DFT results

ErSi/Si(001) stack by r²SCAN -> areal energy density of the interface 1.04 J/m^2
HfB$_2$/GaSb(110) stack by r²SCAN -> areal energy density of the interface 2.05 J/m^2